* C₂F₅⁺ + Cl + 2e⁻ channel in electron ionization of gaseous C₂F₅Cl, parent molecule: chloropentafluoroethane: r2SCAN-D4//ωB97X-D3(BJ) 0 K thermochemical threshold energy 12.80 eV